Relaxed structures from a DFT study of Bi on C's site in B4C (Cm)

They can include metastable forms and reference structures, such as a clean host or a free molecule. Learned potentials proposed many of the starting structures, and made any amorphous part.

A periodic cell (B96BiC23, charge +1), relaxed in r2SCAN with forces of up to 0.24 eV/Å left:
120
Lattice="-4.8622 0 8.8409 -8.7521 -5.594 -0.0004 8.7521 -5.594 0.0004" pbc="T T T"
B -4.387 -8.371 0.008
B -4.385 -2.822 0.011
B 0.809 -9.741 0.477
B -3.461 -6.97 0.489
B 0.88 -7.027 0.528
B 5.207 -6.964 0.541
B -3.453 -4.221 0.49
B 0.879 -4.163 0.527
B 5.209 -4.227 0.538
B 0.809 -1.449 0.478
B -2.028 -9.29 1.327
B -1.972 -7.504 1.311
B -6.466 -6.489 1.256
B -6.465 -4.706 1.254
B -1.968 -3.686 1.311
B -2.026 -1.9 1.327
B -0.646 -10.269 1.378
B -0.561 -6.505 1.425
B 2.381 -6.503 1.36
B -0.56 -4.685 1.422
B 2.382 -4.692 1.357
B -0.645 -0.918 1.381
B 3.792 -7.513 1.47
B -4.953 -7.399 1.456
B -4.948 -3.794 1.464
B 3.791 -3.678 1.469
B 0.846 -9.731 2.205
B 0.848 -1.46 2.206
B -3.337 -6.977 2.254
B 0.938 -7.012 2.276
B 5.31 -6.969 2.283
B -3.324 -4.209 2.255
B 0.937 -4.179 2.276
B 5.31 -4.219 2.282
B -7.204 -5.597 2.53
B -4.325 -5.585 2.582
B -2.547 -8.406 2.807
B -8.851 -5.595 2.828
B 1.818 -5.595 2.799
B -2.543 -2.778 2.808
B -4.335 -8.42 2.943
B 0.026 -5.595 2.919
B -4.331 -2.77 2.946
C -2.983 -5.591 3.04
C 1.072 -8.392 3.094
C 5.445 -5.594 3.102
C 1.073 -2.801 3.093
B -0.267 -8.383 3.576
B 4.103 -5.596 3.579
B -0.265 -2.808 3.578
Bi -5.817 -5.588 4.019
C -1.601 -8.387 4.091
C 2.768 -5.594 4.085
C -1.599 -2.798 4.093
B 1.914 -8.298 4.439
C -9.464 -5.592 4.372
B -2.39 -5.596 4.443
C -0.669 -5.594 4.435
B 1.914 -2.892 4.436
B -2.43 -0.001 4.421
C -5.035 -8.514 4.451
C -5.034 -2.676 4.453
B -1.551 -9.752 4.946
B -1.546 -1.435 4.945
B -1.541 -7.034 4.968
B 2.817 -6.903 4.968
B 2.819 -4.287 4.968
B -1.545 -4.155 4.969
B -5.877 -7.289 5.099
B -5.876 -3.9 5.105
B -4.408 -9.368 5.815
B -4.37 -7.59 5.832
B -8.781 -6.502 5.761
B -0.049 -6.483 5.801
B -8.782 -4.689 5.759
B -0.049 -4.708 5.798
B -4.37 -3.603 5.837
B -4.407 -1.825 5.813
B -2.981 -10.297 5.861
B -7.379 -7.552 5.892
B 1.368 -7.431 5.88
B -3.003 -6.514 5.868
B -3.004 -4.676 5.865
B 1.368 -3.756 5.88
B -7.38 -3.634 5.895
B -2.979 -0.891 5.863
B -1.472 -9.767 6.694
B -1.485 -7.02 6.713
B 2.878 -6.936 6.714
B 2.878 -4.253 6.713
B -1.487 -4.17 6.713
B -1.47 -1.422 6.693
B -5.85 -7.033 6.757
B -5.85 -4.155 6.758
B -9.346 -5.594 7.206
B -0.626 -5.594 7.236
B -4.984 -8.441 7.252
B -11.155 -5.595 7.305
B -2.409 -5.595 7.336
B -4.984 -2.747 7.252
B -6.789 -8.439 7.355
B -6.789 -2.75 7.355
C -1.358 -8.403 7.532
C -5.703 -5.595 7.496
C 2.953 -5.596 7.533
C -1.36 -2.788 7.53
B -2.703 -8.393 7.997
B -7.045 -5.595 7.971
B 1.62 -5.601 8.024
B -2.705 -2.795 7.996
C -4.038 -8.385 8.509
C -8.382 -5.594 8.486
C 0.288 -5.596 8.546
C -4.04 -2.802 8.51
C -11.945 -5.594 8.747
C -7.524 -8.428 8.812
B -4.852 -5.596 8.837
C -3.119 -5.595 8.824
B 3.835 -5.596 8.811
C -7.524 -2.757 8.813

A periodic cell (B96BiC23, charge -1), relaxed in r2SCAN with forces of up to 0.46 eV/Å left:
120
Lattice="-4.8622 0 8.8409 -8.7521 -5.594 -0.0004 8.7521 -5.594 0.0004" pbc="T T T"
B 4.344 -8.391 0.011
B 4.357 -2.809 0.001
B 0.835 -9.748 0.479
B -3.515 -6.972 0.518
B 0.858 -7.032 0.518
B 5.197 -6.964 0.52
B 5.214 -4.25 0.526
B -3.491 -4.233 0.486
B 0.879 -4.174 0.511
B 0.827 -1.448 0.477
B -6.422 -6.502 1.247
B -6.4 -4.696 1.248
B -2.029 -9.319 1.315
B -2.004 -7.531 1.316
B 2.372 -6.504 1.317
B 2.38 -4.71 1.333
B -1.944 -3.66 1.276
B -2.032 -1.86 1.322
B -0.617 -10.273 1.383
B -4.966 -7.476 1.433
B 3.782 -7.479 1.398
B -0.582 -6.511 1.422
B -0.558 -4.679 1.406
B -4.953 -3.711 1.443
B 3.791 -3.71 1.439
B -0.629 -0.909 1.383
B -3.218 -4.3 2.146
B 0.88 -9.734 2.206
B 0.883 -1.451 2.201
B -3.404 -6.978 2.267
B 0.932 -7.016 2.263
B 0.946 -4.186 2.255
B 5.308 -4.245 2.27
B -3.494 -1.432 2.297
B -7.132 -5.594 2.515
B -2.476 -2.79 2.732
B -2.562 -8.421 2.775
B -8.805 -5.598 2.836
B 1.813 -5.607 2.779
B -4.354 -8.412 2.92
C -2.962 -5.643 2.911
B 0.029 -5.595 2.897
C 1.064 -8.39 3.094
C 5.457 -5.62 3.098
B -4.241 -3.091 3.139
C 1.101 -2.805 3.069
B 4.097 -5.707 3.501
B -0.236 -2.803 3.544
B -0.28 -8.395 3.564
B -3.832 -4.707 3.684
Bi -5.698 -5.597 3.96
C -1.614 -8.408 4.074
C 2.771 -5.62 4.063
C -1.561 -2.804 4.064
B -2.347 -5.616 4.348
C -5.05 -8.528 4.441
C -9.456 -5.602 4.372
C -0.662 -5.596 4.411
B 1.919 -2.898 4.429
B -2.437 -0.021 4.411
B 1.886 -8.307 4.463
C -5.114 -2.707 4.514
B -1.567 -9.768 4.936
B -1.544 -7.045 4.941
B 2.822 -4.307 4.947
B -1.518 -4.158 4.936
B -1.547 -1.45 4.927
B 2.778 -6.919 4.974
B -5.891 -7.283 5.09
B -5.997 -3.952 5.153
B -2.997 -10.318 5.848
B -4.419 -9.38 5.802
B -4.382 -7.596 5.816
B -8.788 -6.507 5.753
B -3.011 -6.521 5.839
B -0.067 -6.49 5.806
B -8.809 -4.692 5.768
B -3.054 -4.679 5.78
B -0.059 -4.712 5.789
B -4.445 -1.851 5.822
B -7.387 -7.561 5.883
B 1.335 -7.423 5.904
B 1.363 -3.769 5.872
B -7.438 -3.622 5.931
B -4.46 -3.619 5.858
B -2.998 -0.917 5.851
B -1.497 -9.783 6.684
B -5.865 -7.036 6.748
B -1.504 -7.028 6.695
B 2.855 -6.933 6.725
B 2.873 -4.261 6.706
B -1.529 -4.183 6.679
B -1.482 -1.44 6.677
B -5.907 -4.155 6.791
B -4.987 -8.446 7.238
B -9.365 -5.61 7.197
B -0.649 -5.606 7.222
B -6.796 -8.444 7.348
B -11.167 -5.611 7.289
B -2.42 -5.619 7.317
B -5.029 -2.756 7.272
B -6.835 -2.729 7.371
C -1.374 -8.412 7.511
C -5.742 -5.61 7.511
C 2.96 -5.59 7.545
C -1.374 -2.808 7.512
B -2.704 -8.396 8.012
B -7.083 -5.601 7.993
B 1.619 -5.618 8.016
B -2.72 -2.808 7.979
C -4.046 -8.392 8.502
C -8.423 -5.612 8.479
C 0.282 -5.595 8.512
C -4.051 -2.804 8.504
C -11.929 -5.6 8.739
C -7.526 -8.432 8.812
B -4.872 -5.6 8.833
C -3.138 -5.605 8.803
B 3.857 -5.595 8.812
C -7.539 -2.741 8.802

A periodic cell (B96BiC23, atomic moments summing to 0.6 μB), relaxed in r2SCAN with forces of up to 0.38 eV/Å left:
120
Lattice="-4.8622 0 8.8409 -8.7521 -5.594 -0.0004 8.7521 -5.594 0.0004" pbc="T T T"
B -4.4 -8.372 0.025
B -4.398 -2.819 0.025
B 0.811 -9.743 0.489
B -3.454 -6.979 0.486
B 0.881 -7.026 0.527
B 5.208 -6.954 0.543
B -3.445 -4.21 0.488
B 0.88 -4.164 0.527
B 5.209 -4.236 0.544
B 0.811 -1.446 0.487
B -2.031 -9.308 1.319
B -1.966 -7.516 1.312
B -6.456 -6.492 1.273
B -6.454 -4.705 1.271
B -1.961 -3.672 1.313
B -2.029 -1.883 1.317
B -0.644 -10.276 1.379
B -0.562 -6.506 1.424
B 2.385 -6.499 1.355
B -0.56 -4.682 1.422
B 2.386 -4.693 1.353
B -0.644 -0.911 1.382
B 3.797 -7.497 1.456
B -4.946 -7.397 1.469
B -4.94 -3.8 1.474
B 3.796 -3.692 1.457
B 0.854 -9.733 2.212
B -3.311 -6.966 2.244
B -3.301 -4.218 2.245
B 0.856 -1.457 2.212
B 0.939 -7.01 2.273
B 5.308 -6.97 2.283
B 0.939 -4.179 2.274
B 5.308 -4.216 2.284
B -4.344 -5.587 2.497
B -7.192 -5.597 2.557
B -2.538 -8.407 2.794
B -8.843 -5.595 2.837
B 1.817 -5.594 2.796
B -2.536 -2.779 2.796
B -4.343 -8.403 2.935
B 0.025 -5.595 2.916
B -4.339 -2.785 2.934
C -2.963 -5.591 2.992
C 1.07 -8.388 3.094
C 5.447 -5.594 3.106
C 1.072 -2.803 3.094
B -0.27 -8.384 3.572
B 4.104 -5.596 3.571
B -0.268 -2.806 3.576
Bi -5.757 -5.59 4.005
C -1.601 -8.392 4.092
C 2.769 -5.595 4.083
C -1.599 -2.795 4.093
B 1.91 -8.3 4.44
C -9.465 -5.593 4.378
B -2.414 -5.595 4.418
C -0.678 -5.594 4.43
B 1.911 -2.892 4.439
B -2.433 -0.001 4.426
C -5.04 -8.511 4.452
C -5.038 -2.679 4.453
B -1.552 -9.753 4.95
B -1.548 -1.435 4.949
B -1.548 -7.03 4.96
B 2.816 -6.903 4.97
B 2.819 -4.288 4.971
B -1.551 -4.158 4.962
B -5.889 -7.285 5.105
B -5.888 -3.905 5.108
B -4.414 -9.371 5.819
B -4.377 -7.593 5.833
B -8.783 -6.502 5.765
B -0.054 -6.482 5.799
B -8.784 -4.69 5.762
B -0.054 -4.709 5.796
B -4.378 -3.602 5.836
B -4.412 -1.824 5.817
B -2.982 -10.298 5.866
B -7.384 -7.554 5.897
B 1.366 -7.429 5.881
B -3.009 -6.513 5.86
B -3.009 -4.675 5.857
B 1.365 -3.758 5.882
B -7.385 -3.633 5.897
B -2.981 -0.89 5.869
B -1.473 -9.768 6.697
B -1.49 -7.019 6.708
B 2.875 -6.936 6.718
B 2.874 -4.255 6.718
B -1.493 -4.17 6.709
B -1.472 -1.422 6.697
B -5.855 -7.034 6.76
B -5.856 -4.154 6.759
B -9.345 -5.594 7.21
B -0.629 -5.594 7.234
B -4.987 -8.443 7.253
B -11.153 -5.595 7.312
B -2.413 -5.596 7.33
B -4.986 -2.747 7.253
B -6.793 -8.442 7.357
B -6.793 -2.749 7.357
C -1.361 -8.401 7.533
C -5.706 -5.596 7.498
C 2.952 -5.597 7.541
C -1.363 -2.788 7.532
B -2.703 -8.393 8.007
B -7.046 -5.595 7.98
B -2.705 -2.793 8.006
B 1.628 -5.597 8.066
C -4.04 -8.387 8.512
C -8.381 -5.593 8.487
C 0.281 -5.594 8.541
C -4.042 -2.8 8.512
C -7.521 -8.423 8.81
C -11.931 -5.594 8.76
B -4.854 -5.596 8.839
C -3.119 -5.594 8.821
B 3.845 -5.596 8.814
C -7.521 -2.763 8.81

A periodic cell (B96BiC23, charge +3), relaxed in r2SCAN with forces of up to 0.26 eV/Å left:
120
Lattice="-4.8622 0 8.8409 -8.7521 -5.594 -0.0004 8.7521 -5.594 0.0004" pbc="T T T"
B -0.009 -5.595 0.003
B 0.862 -9.733 0.495
B -3.46 -6.996 0.496
B 0.864 -7.028 0.536
B 5.222 -6.948 0.532
B -3.459 -4.196 0.5
B 0.862 -4.159 0.537
B 5.227 -4.242 0.53
B 0.863 -1.456 0.495
B -1.997 -9.297 1.345
B -6.389 -6.471 1.283
B -6.388 -4.724 1.282
B -1.997 -1.895 1.343
B -0.569 -10.266 1.422
B -4.918 -7.493 1.438
B -1.986 -7.502 1.351
B -0.58 -6.502 1.438
B 2.36 -6.491 1.364
B -0.58 -4.686 1.437
B 2.36 -4.701 1.361
B -4.918 -3.693 1.444
B -1.987 -3.691 1.353
B -0.569 -0.922 1.424
B 3.785 -7.46 1.456
B 3.785 -3.729 1.456
B -4.618 -5.597 1.825
B 0.932 -9.731 2.258
B -3.428 -7.017 2.283
B 0.927 -7.011 2.286
B 5.316 -6.954 2.287
B -3.425 -4.171 2.283
B 0.926 -4.179 2.286
B 5.317 -4.234 2.285
B 0.933 -1.46 2.257
B -7.071 -5.597 2.601
B -2.542 -8.421 2.812
B 1.8 -5.594 2.812
B -2.541 -2.766 2.812
B -4.348 -8.448 2.949
B -8.766 -5.595 2.885
B -0.006 -5.594 2.913
C -3.478 -5.594 3.045
B -4.348 -2.743 2.95
C 1.081 -8.388 3.11
C 5.446 -5.594 3.119
C 1.081 -2.804 3.109
B -0.264 -8.368 3.594
B 4.102 -5.594 3.6
B -0.264 -2.819 3.596
C -1.609 -8.388 4.09
Bi -5.56 -5.595 4.064
C 2.759 -5.592 4.088
C -1.608 -2.796 4.091
B 1.92 -8.285 4.446
B -11.168 -5.594 4.428
C -9.438 -5.592 4.392
B -2.537 -5.594 4.433
C -0.759 -5.592 4.384
B 1.919 -2.903 4.444
C -5.04 -8.538 4.461
C -5.038 -2.647 4.463
B -1.596 -7.022 4.941
B -1.599 -4.164 4.943
B -1.543 -9.75 4.952
B 2.815 -6.886 4.984
B 2.817 -4.299 4.984
B -1.54 -1.437 4.952
B -5.867 -7.305 5.103
B -5.862 -3.877 5.109
B -4.406 -9.384 5.829
B -8.77 -6.504 5.767
B -0.087 -6.48 5.772
B -8.771 -4.686 5.764
B -0.087 -4.711 5.771
B -4.405 -1.805 5.827
B -2.97 -10.298 5.871
B -4.375 -7.612 5.861
B -7.375 -7.544 5.89
B 1.354 -7.424 5.879
B -3.032 -6.524 5.881
B -3.033 -4.664 5.881
B 1.354 -3.762 5.881
B -7.374 -3.642 5.892
B -4.372 -3.576 5.866
B -2.969 -0.887 5.873
B -1.46 -9.761 6.695
B -1.504 -7.014 6.696
B 2.874 -6.925 6.735
B 2.875 -4.261 6.735
B -1.506 -4.174 6.699
B -1.46 -1.426 6.694
B -5.851 -7.037 6.768
B -5.849 -4.148 6.769
B -9.339 -5.593 7.208
B -0.648 -5.595 7.22
B -4.987 -8.453 7.272
B -11.128 -5.594 7.308
B -2.43 -5.595 7.341
B -4.987 -2.731 7.272
B -6.787 -8.435 7.363
B -6.786 -2.753 7.365
C -1.353 -8.392 7.52
C -5.723 -5.594 7.499
C -1.354 -2.796 7.519
C 2.994 -5.593 7.579
B -2.701 -8.375 7.978
B -7.056 -5.593 8.003
B 1.641 -5.598 8.007
B -2.702 -2.815 7.976
C -4.026 -8.388 8.525
C -8.405 -5.595 8.52
C 0.299 -5.596 8.511
C -4.027 -2.798 8.525
C -7.505 -8.428 8.829
B -0.5 -8.388 8.837
B -13.608 -5.596 8.837
C -11.89 -5.594 8.758
C -3.145 -5.593 8.828
C -7.505 -2.76 8.832
B -0.499 -2.805 8.834

A periodic cell (B96BiC23, charge +2, atomic moments summing to 0.7 μB), relaxed in r2SCAN with forces of up to 0.23 eV/Å left:
120
Lattice="-4.8622 0 8.8409 -8.7521 -5.594 -0.0004 8.7521 -5.594 0.0004" pbc="T T T"
B -4.388 -8.369 0.006
B 0.006 -5.596 -0.001
B -4.387 -2.825 0.009
B 0.819 -9.738 0.485
B -3.448 -6.97 0.482
B 0.875 -7.029 0.531
B 5.209 -6.964 0.539
B -3.444 -4.223 0.484
B 0.873 -4.161 0.531
B 5.212 -4.228 0.536
B 0.82 -1.452 0.485
B -2.017 -9.293 1.333
B -1.975 -7.505 1.326
B -6.458 -6.487 1.262
B -6.458 -4.708 1.261
B -1.972 -3.688 1.328
B -2.016 -1.899 1.332
B -0.624 -10.271 1.394
B -0.568 -6.503 1.431
B 2.374 -6.501 1.365
B -0.567 -4.687 1.429
B 2.374 -4.694 1.362
B -0.623 -0.917 1.396
B 3.789 -7.5 1.468
B -4.944 -7.409 1.451
B -4.941 -3.781 1.457
B 3.788 -3.691 1.467
B 0.874 -9.73 2.225
B -4.433 -5.589 2.234
B 0.875 -1.461 2.225
B -3.367 -6.997 2.272
B 0.934 -7.012 2.281
B 5.31 -6.964 2.284
B -3.359 -4.19 2.275
B 0.932 -4.18 2.281
B 5.31 -4.225 2.282
B -7.158 -5.598 2.557
B -2.543 -8.417 2.81
B 1.81 -5.595 2.806
B -2.54 -2.769 2.812
B -4.34 -8.432 2.945
B -8.822 -5.595 2.854
B 0.012 -5.596 2.916
B -4.337 -2.759 2.948
C 1.075 -8.39 3.099
C -3.173 -5.593 3.072
C 5.441 -5.594 3.108
C 1.075 -2.802 3.097
B -0.265 -8.377 3.585
B 4.1 -5.595 3.591
B -0.264 -2.812 3.586
Bi -5.676 -5.592 4.009
C -1.604 -8.386 4.091
C 2.762 -5.594 4.088
C -1.602 -2.799 4.094
B 1.92 -8.3 4.436
B -11.179 -5.595 4.424
C -9.457 -5.592 4.38
C -0.707 -5.593 4.415
B 1.92 -2.891 4.432
C -5.035 -8.522 4.452
B -2.446 -5.595 4.453
C -5.032 -2.666 4.454
B -1.549 -9.751 4.949
B -1.546 -1.436 4.949
B -1.56 -7.032 4.963
B 2.817 -6.899 4.973
B 2.819 -4.29 4.972
B -1.563 -4.155 4.966
B -5.865 -7.284 5.089
B -5.861 -3.902 5.095
B -4.407 -9.374 5.818
B -4.367 -7.598 5.843
B -8.778 -6.501 5.76
B -0.061 -6.484 5.791
B -8.778 -4.69 5.757
B -0.061 -4.707 5.789
B -4.366 -3.592 5.847
B -4.406 -1.818 5.818
B -2.976 -10.298 5.867
B -7.373 -7.538 5.881
B 1.365 -7.436 5.875
B -3.01 -6.521 5.881
B -3.01 -4.667 5.881
B 1.365 -3.751 5.875
B -7.372 -3.649 5.884
B -2.975 -0.889 5.87
B -1.467 -9.766 6.696
B -1.488 -7.019 6.713
B 2.875 -6.934 6.72
B 2.876 -4.253 6.718
B -1.489 -4.171 6.714
B -1.466 -1.422 6.695
B -5.844 -7.029 6.752
B -5.842 -4.157 6.754
B -9.34 -5.594 7.205
B -0.631 -5.595 7.232
B -4.984 -8.444 7.255
B -11.144 -5.595 7.309
B -2.414 -5.595 7.343
B -4.984 -2.742 7.257
B -6.785 -8.432 7.352
B -6.785 -2.758 7.354
C -1.357 -8.401 7.532
C -5.691 -5.595 7.49
C 2.962 -5.594 7.547
C -1.357 -2.788 7.53
B -2.705 -8.389 7.991
B -7.034 -5.595 7.955
B 1.624 -5.6 8.021
B -2.706 -2.8 7.99
C -4.038 -8.386 8.514
C -8.369 -5.595 8.483
C 0.289 -5.598 8.539
C -4.038 -2.801 8.515
C -7.513 -8.424 8.816
C -11.926 -5.594 8.754
C -3.127 -5.594 8.829
B 3.851 -5.596 8.819
C -7.513 -2.765 8.819

A periodic cell (B96BiC23, charge -3), relaxed in r2SCAN with forces of up to 0.33 eV/Å left:
120
Lattice="-4.8622 0 8.8409 -8.7521 -5.594 -0.0004 8.7521 -5.594 0.0004" pbc="T T T"
B 4.345 -8.373 0.018
B -0.013 -5.601 0
B 0.804 -9.749 0.478
B 0.881 -7.029 0.508
B 5.206 -6.935 0.535
B -3.473 -4.152 0.49
B 0.855 -4.151 0.525
B 5.223 -4.242 0.535
B 0.675 -1.475 0.497
B -4.096 -6.529 0.912
B -5.362 -7.689 1.143
B -1.928 -7.579 1.241
B -6.548 -6.498 1.189
B -2.01 -9.328 1.316
B 2.378 -6.507 1.332
B -6.462 -4.68 1.265
B 2.385 -4.738 1.315
B -1.98 -3.672 1.324
B -2.052 -1.867 1.314
B -0.651 -10.279 1.395
B 3.789 -7.47 1.43
B -0.552 -6.549 1.414
B -0.568 -4.695 1.43
B -4.991 -3.679 1.448
B 3.789 -3.746 1.391
B -0.687 -0.882 1.394
B 0.851 -9.737 2.203
B 0.815 -1.442 2.203
B 0.953 -7.023 2.259
B 5.302 -6.965 2.285
B -3.032 -6.899 2.255
B -3.332 -4.218 2.258
B 0.937 -4.195 2.263
B 5.318 -4.204 2.275
B -4.197 -5.808 2.377
B -7.165 -5.597 2.545
B -2.54 -8.399 2.773
B 1.823 -5.608 2.779
B -2.552 -2.769 2.789
B -4.38 -8.363 2.877
B -8.818 -5.591 2.853
B 0.03 -5.61 2.909
B -4.361 -2.799 2.918
C -2.844 -5.534 3.003
C 1.069 -8.392 3.084
C 5.473 -5.592 3.106
C 1.056 -2.81 3.079
B -0.317 -8.386 3.448
B 4.121 -5.551 3.529
B -0.281 -2.806 3.564
Bi -5.612 -5.622 3.909
C -1.596 -8.389 4.095
C 2.788 -5.606 4.061
C -1.605 -2.782 4.092
C -5.06 -8.501 4.42
B 1.908 -8.327 4.438
B -11.171 -5.598 4.423
C -9.452 -5.587 4.393
B -2.387 -5.555 4.433
C -0.656 -5.598 4.442
B 1.906 -2.88 4.428
C -5.045 -2.692 4.447
B -1.542 -9.746 4.94
B 2.817 -4.287 4.944
B -1.54 -7.026 4.954
B 2.828 -6.919 4.96
B -1.527 -4.143 4.982
B -1.542 -1.432 4.965
B -5.91 -7.254 5.09
B -5.876 -3.955 5.091
B -2.984 -10.294 5.838
B -4.414 -9.361 5.784
B -4.39 -7.575 5.814
B -8.791 -6.503 5.794
B -3.003 -6.498 5.846
B -0.046 -6.485 5.802
B -8.783 -4.689 5.775
B -0.049 -4.704 5.805
B -4.368 -3.623 5.845
B -4.4 -1.842 5.812
B -7.386 -7.558 5.895
B 1.378 -7.446 5.879
B -2.987 -4.662 5.864
B 1.374 -3.761 5.87
B -7.374 -3.649 5.897
B -2.98 -0.895 5.863
B -1.49 -9.761 6.686
B -1.494 -7.006 6.698
B 2.895 -6.955 6.713
B 2.889 -4.262 6.683
B -1.488 -4.133 6.728
B -1.485 -1.442 6.722
B -5.875 -7.039 6.756
B -5.863 -4.18 6.77
B -4.984 -8.446 7.22
B -9.374 -5.577 7.22
B -0.631 -5.584 7.232
B -11.184 -5.593 7.294
B -2.413 -5.581 7.321
B -4.916 -2.769 7.263
B -6.78 -8.476 7.356
B -6.766 -2.758 7.356
C -1.369 -8.386 7.521
C -5.814 -5.618 7.547
C 2.941 -5.599 7.515
C -1.353 -2.79 7.544
B -2.706 -8.398 8.004
B 1.618 -5.567 8.039
B -7.134 -5.73 8.171
C -4.047 -8.397 8.491
C 0.287 -5.599 8.531
C -3.995 -2.793 8.537
C -8.506 -5.548 8.551
B -2.459 -2.639 8.587
C -11.985 -5.576 8.74
C -7.461 -8.485 8.792
B -9.09 -8.324 8.784
C -3.135 -5.598 8.804
B 3.804 -5.599 8.813
C -7.512 -2.748 8.812

A periodic cell (B96BiC23, charge -2, atomic moments summing to 0.6 μB), relaxed in r2SCAN with forces of up to 0.28 eV/Å left:
120
Lattice="-4.8622 0 8.8409 -8.7521 -5.594 -0.0004 8.7521 -5.594 0.0004" pbc="T T T"
B 4.352 -8.376 0.011
B 0.799 -9.749 0.478
B 0.873 -7.037 0.51
B 5.208 -6.945 0.535
B -3.461 -4.155 0.484
B 0.85 -4.156 0.523
B 5.212 -4.249 0.532
B 0.684 -1.47 0.494
B -3.972 -6.588 0.878
B -5.329 -7.677 1.198
B -1.965 -7.552 1.221
B -6.562 -6.51 1.205
B -2.027 -9.316 1.309
B 2.368 -6.52 1.34
B -6.467 -4.694 1.257
B 2.374 -4.749 1.309
B -1.978 -3.672 1.326
B -2.047 -1.875 1.324
B -0.654 -10.267 1.397
B 3.788 -7.483 1.44
B -0.566 -6.544 1.405
B -0.571 -4.699 1.425
B 3.768 -3.752 1.376
B -4.976 -3.71 1.443
B -0.687 -0.882 1.399
B 0.848 -9.739 2.208
B 0.808 -1.443 2.21
B 0.934 -7.026 2.263
B 5.299 -6.96 2.282
B -3.016 -6.861 2.274
B -4.187 -5.753 2.345
B -3.347 -4.188 2.261
B 0.932 -4.196 2.26
B 5.31 -4.207 2.276
B -7.174 -5.6 2.546
B -2.573 -8.398 2.779
B 1.814 -5.61 2.781
B -2.55 -2.766 2.801
B -4.408 -8.401 2.872
B -8.827 -5.589 2.854
B 0.022 -5.605 2.91
B -4.353 -2.78 2.925
C -2.865 -5.531 3.033
C 1.064 -8.395 3.091
C 5.467 -5.591 3.106
C 1.054 -2.813 3.078
B -0.306 -8.384 3.5
B 4.115 -5.552 3.538
B -0.278 -2.807 3.573
Bi -5.608 -5.615 3.899
C -1.612 -8.387 4.086
C 2.78 -5.607 4.061
C -1.604 -2.784 4.098
C -5.069 -8.509 4.413
B 1.918 -8.327 4.436
B -11.177 -5.594 4.426
C -9.459 -5.582 4.39
C -0.658 -5.597 4.445
B 1.902 -2.88 4.426
C -5.039 -2.69 4.447
B -2.384 -5.55 4.457
B -1.548 -9.743 4.944
B 2.811 -4.289 4.942
B -1.541 -7.026 4.959
B 2.83 -6.919 4.958
B -1.526 -4.137 4.992
B -1.545 -1.428 4.963
B -5.903 -7.257 5.081
B -5.865 -3.954 5.087
B -2.986 -10.294 5.845
B -4.415 -9.362 5.777
B -4.386 -7.578 5.81
B -8.79 -6.501 5.784
B -0.044 -6.486 5.804
B -8.783 -4.687 5.771
B -0.047 -4.703 5.808
B -4.363 -3.62 5.85
B -4.396 -1.84 5.813
B -7.385 -7.552 5.89
B 1.382 -7.446 5.875
B -3.002 -6.498 5.853
B -2.985 -4.657 5.876
B 1.373 -3.758 5.869
B -7.368 -3.651 5.891
B -2.979 -0.894 5.864
B -1.488 -9.761 6.69
B -5.87 -7.039 6.749
B -1.492 -7.006 6.702
B 2.898 -6.952 6.711
B 2.89 -4.262 6.679
B -1.485 -4.13 6.737
B -1.483 -1.44 6.718
B -5.853 -4.174 6.765
B -4.982 -8.449 7.216
B -9.37 -5.58 7.217
B -0.63 -5.586 7.235
B -6.776 -8.477 7.349
B -11.181 -5.597 7.299
B -2.412 -5.579 7.327
B -4.91 -2.765 7.265
B -6.763 -2.756 7.353
C -1.368 -8.386 7.523
C -5.791 -5.614 7.529
C 2.941 -5.596 7.514
C -1.351 -2.78 7.55
B -2.71 -8.397 7.993
B 1.614 -5.575 8.025
B -7.118 -5.696 8.116
C -4.048 -8.4 8.489
C 0.289 -5.609 8.534
C -8.48 -5.546 8.54
C -3.989 -2.794 8.544
B -2.454 -2.658 8.589
C -11.987 -5.58 8.743
C -7.469 -8.507 8.783
B -9.093 -8.325 8.781
B -4.874 -5.605 8.835
C -3.139 -5.608 8.806
B 3.798 -5.593 8.814
C -7.514 -2.748 8.81
